r²SCAN gives the $\mathrm{Ti_{Hf}}$–$\mathrm{Li_{i}}$ center in monoclinic hafnia (P2$_{1}$/c) (total spin moment of 1 μB in the +2 charge state and 0 μB in the +1 charge state) (remark: the same atoms are lower as another defect; one charge would lose its carrier to a band; from an extrapolated curve; such values missed their lab check) a Franck–Condon shift d$_{FC}$ in charge state +2, from the geometry of charge state +1 of 0.78 eV and a Huang–Rhys S of the final charge state +2 after a vertical transition at the geometry of charge state +1 of 26.

LAK on r²SCAN geometries gives hexagonal AlN (P63mc) with Si substituting for 2.78% of the Al atoms (1.3×10²¹ cm⁻³) (neutral dopants repeated periodically, r2SCAN lattice constants of the undoped host, site symmetry m (C$_{s}$), SOC neglected) (remark: not checked against measurements; another form is close in energy, and other methods may prefer it) a VBM shift upon doping, with host-core alignment of -0.025 eV, a fraction of spectral weight preserved at the valence band edge of 97 %, a silicon character of the valence band edge of 0.2 %, a spin splitting at the top of the valence band (E$_{minority}$ − E$_{majority}$) of 0.008 eV, a CBM energy of the doped crystal relative to the pristine CBM, after alignment at the host cores of -0.023 eV and an unfolded weight at the conduction band edge E$_{c}$ of 79 %.

ωB97M-V//ωB97X-D3(BJ) predicts that the reaction ReCl$_{5}$(g) + SiH$_{3}$N(CH$_{3}$)$_{2}$(g) → Re(N(CH$_{3}$)$_{2}$)Cl$_{4}$(g) + SiH$_{3}$Cl(g) (ligand exchange) (remark: not checked against measurements; strong spin-orbit coupling is left out) has a transition-state enthalpy relative to the separated reactants at 298 K for the triplet pathway of -15.9 kJ/mol.

r²SCAN on HSE06 geometries predicts that the $\mathrm{Sb_{Si}}$–$\mathrm{Se_{Si}}$ center in diamond cubic silicon (charge 0, spin 1/2, about C3v symmetry, nucleus: Si with 3 Si at 2.33 to 2.34 Å and 1 Se at 2.42 Å, with the most spin, mean of 3 alike) (remark: probably depends on the cell's size; the isotropic part lacks core polarization) has a Si-29 contact hyperfine constant of -29.9 MHz and a ²⁹Si anisotropic hyperfine parameter b (with A∥ = a + 2b) of -11.6 MHz.

r²SCAN+rVV10 on r²SCAN geometries predicts that an extra Ni atom in amorphous MgSiO3 (charge 0, mean over cells) (remark: not checked against measurements; a learned potential made the glass) has a ΔE‡ for 10 Å migration from the lowest-energy site of 1.62 eV.

HSEsol gives the $\mathrm{V_{Si}}$–$\mathrm{H_{i}}$ center in alpha-quartz silica (P3$_{2}$21) (charge-state-specific ground-state geometry) (remark: depends on the cell's size; not checked against measurements) a (0/-) charge transition level above the VBM of 3.45 eV, a d(E$_{T}$ − E$_{V}$)/dp, 0/-1 level of -256 meV/GPa and a rate of change with pressure of E$_{C}$ − E$_{T}$ for the (0/-1) level of 360 meV/GPa.

harmonic transition-state theory on optB88-vdW//rev-vdW-DF2 predicts that the reaction Si3H8* → SiH3SiH2* + SiH3* on Si-terminated NbSi2(10-12) precovered with 7.8 CH3O per nm² (1.53 nm² cell) (remark: the same calculation in rev-vdW-DF2 missed its lab check on clean surfaces' barriers; the surface itself rearranges; only an estimate, as no saddle converged) has a log10 of the probability of reaction per impinging gas molecule at 300 °C, provided the layer does not block it of -20.6.

PBEsol on HSE06 geometries gives the $\mathrm{Si_{Y}}$–$\mathrm{V_{Y}}$ center in cubic yttria (Ia$\bar{3}$) (charge -1, spin 1/2, on the Y site with 6 O at a mean 2.28 Å and the Y site with 6 O at a mean 2.28 Å, about C1 symmetry, nucleus: Si with 4 O at 1.65 to 1.69 Å, part of the defect, 3.04 Å from the atom with the most spin) (remark: this charge is never the stable one) a local spin population from Voronoi analysis of -0.002 electrons.

r²SCAN+rVV10 gives a gain peak (mostly the Si-H stretch of SiH bonded to three Rh) in the infrared difference spectrum (after less before, reacting groups only, field normal to the surface, 20 cm-1 line width) of the step SiH2Cl* → SiH2* + Cl* (earlier: SiH2Cl2 dissociates at its bond to Cl) on clean (111) surface of rhodium (cell area 1.0 nm²) (remark: not checked against measurements; the product may have lower forms) a height-matched single-line IR intensity gained per simulation cell of 31 km/mol.

LDA on PBEsol geometries predicts that randomly located nickel vacancy defects (V_Ni) in trinickel aluminide (Pm$\bar{3}$m) (12.0 per 100 lattice sites, i.e. 16% of the Ni sublattice, ferromagnetic initialization) (remark: any ferromagnetism of this host is weak, and may not be real; a cell changed shape, which a film might not allow) has a Fermi-level DOS per atom of 1.1 states/(eV atom).

r²SCAN predicts that the $\mathrm{C_{O}}$–$\mathrm{N_{O}}$ center in sapphire (aluminum oxide) (charge +2, C1 symmetry, atom: the defect's C, with 1 N, 1 O and 3 Al as neighbours) has an Einstein frequency along the stiffest axis (all other atoms fixed) of 898 cm^-1, a middle principal Einstein frequency of the atom with the rest of the lattice held fixed of 666 cm^-1 and a single-atom vibrational frequency in the softest direction with all other atoms frozen of 574 cm^-1.

HSE06 on r²SCAN geometries predicts that a Zn atom (bonded to 4 O; 3.73 Å from the defect) at interstitial H (charge -1; as a hydroxyl; nearest metals Ga at 2.3 Å, Ga at 2.4 Å, In at 2.8 Å, In at 2.8 Å and Zn at 2.9 Å) in a-In–Ga–Zn–O with cation ratio In:Ga:Zn = 1:1:2 (remark: such values missed their lab check; a learned potential made the glass; it may ionize in a larger cell; metals trap two of the electrons, and in HSE06 such forms are almost never as stable as charge +1; includes a lasting rearrangement of the glass) has a zinc-67 quadrupolar coupling C_Q of -22.3 MHz.

r²SCAN predicts that Ru solute atom in the [001]-tilt Σ5 (210) symmetric grain boundary of bcc W (1 solute atom per 0.90 nm²) (remark: not checked against measurements) has a segregation energy to the free surface, referenced to a substitutional solute in bulk W, most favourable site on either fracture surface (negative favours segregation) of -1.83 eV.

r²SCAN molecular dynamics predicts that one impact of a neutral 15 eV Ar atom on MgO(100) surface without adsorbates (normal incidence, aimed 0.1 Å from the highest atom (O), path passing 0.09 Å from O at the top and 0.10 Å from Mg 2.1 Å below the top, slab at 0 K, depth below the host's highest atom (negative above)) (remark: the total energy wasn't well conserved; one trajectory, not a mean) has a kinetic energy (KE) of the bombarding particle after 76.3 fs of 2.45 eV, a kinetic energy (KE) of the bombarding particle after 94.1 fs of 3.25 eV, a kinetic energy (KE) of the bombarding particle after 109.1 fs of 3.68 eV, a kinetic energy (KE) of the bombarding particle after 124.1 fs of 3.79 eV and a kinetic energy (KE) of the bombarding particle after 139.1 fs of 3.77 eV.

harmonic transition-state theory on RPBE//rev-vdW-DF2 gives dissociation of adsorbed Al(N(CH3)2)2(EtCp) into Al(N(CH3)2)(EtCp) and N(CH3)2, both adsorbed, on Al/Ru-terminated RuAl(110) (remark: an adsorbate's ring lies on the surface, and has nearly left its metal) a lg(k$_{fwd}$/s⁻¹) at 200 °C of 1.2, a lg(k$_{fwd}$/s⁻¹) at 300 °C of 3.4, a lg(k$_{fwd}$/s⁻¹) at 400 °C of 5.0 and a log₁₀(k_−1/s⁻¹), reverse step, per site with θ = 1 for each reacting adsorbate, T = 300 °C of 6.2.

ωB97M-V/SMD//B3LYP-D4 predicts that the aqueous cleavage of the Si-Si bond of SiH(SiH3)(OH)-SiH3 (a cluster model of silicon) by HF with H3O⁺ (3 further explicit waters, etchant at 1 mol/L, its parts already together, associative path) (remark: this method missed its lab check) has a product complex (PC) electronic energy relative to infinitely separated reactants of -151.9 kJ/mol.